Compound	Functional	Valence offset (film less substrate) [eV]	Conduction offset (film less substrate) [eV]	observed
MgMoO4(110) (C2/m) on a Si(111) (Fd-3m) substrate	r2SCAN+rVV10 with HSE06 band edges	-3.81	0.194	-
Pnnm CaCl2(100) on P42/mnm SnO2(110)	r2SCAN+rVV10 with HSE06 band edges	0.0807	4.27	-
Pnma YCuS2(100) on P21/c TaON(111)	r2SCAN+rVV10 with HSE06 band edges	1.61	1.18	-
HfO2(110) (Pca2_1) on a GaAs(110) (F-43m) substrate	r2SCAN+rVV10 with HSE06 band edges	-3.61	1.13	the interface of GaAs with HfO2: valence band offset = 2.59 eV (GaAs's edge is the higher, film, HR-XPS core-level); the interface of HfO2 with GaAs: conduction band offset = 1.9 eV (in size)
Te(10-10) (P3_121) on a Ba3V2O8(01-15) (R-3m) substrate	r2SCAN+rVV10 with HSE06 band edges	2.95	-1.98	-
Mg2PN3(100) (Cmc2_1) on an As2SO6(001) (P2_12_12) substrate	r2SCAN+rVV10 with HSE06 band edges	1.37	0.803	-
Fm-3m CaF2(111) on P-421m BaTe3(100)	r2SCAN+rVV10 with HSE06 band edges	-4.63	3.48	-
K2PtCl4(001) (P4/mmm) on a ZnCO3(10-14) (R-3c) substrate	r2SCAN+rVV10 with HSE06 band edges	3.29	0.523	-
R-3m AgScO2(0001) on Fd-3m Si(111), fit 3	r2SCAN+rVV10 with HSE06 band edges	-0.471	1.93	-
YOF(0001) (R-3m) on a MoSe2(0001) (P6_3/mmc) substrate, coincidence cell 2	r2SCAN+rVV10 with HSE06 band edges	-2.16	3.10	-
Ba3As14(010) (P2_1/c) on a CuGaSe2(110) (I-42d) substrate	r2SCAN+rVV10 with HSE06 band edges	-0.392	0.00211	-
LiCl(100) (Fm-3m) on a NaCl(100) (Fm-3m) substrate	r2SCAN+rVV10 with HSE06 band edges	-0.199	1.01	-